Simulation summary

| Crystal | Symmetry | System | Method | Remark | Formation energy [eV] |
|---|---|---|---|---|---|
| ZrTa₃Al₂C₂ | P3m1, trigonal | Ta_Al⁰ (next to 6 Al and 6 Ta), 32-atom cell, chemical potentials of the pure elements | PBEsol | - | 1.34 |
| Mg₇Zn | P3m1, trigonal | V_Zn⁰, in the magnesium-rich limit, using a cell of 72 atoms | vdW-DF2 | doubtful: it includes the strain energy of another functional's geometry | 0.57 |